First-principles data

Crystal & Symmetry & Functional & DOS within ~0.2 eV of E$_F$ [states/eV per atom] & Average Fermi velocity [10⁵ m/s] \\
\hline
Hf$_2$N & P-3m1 & AM05 & 0.810 & 3.007 \\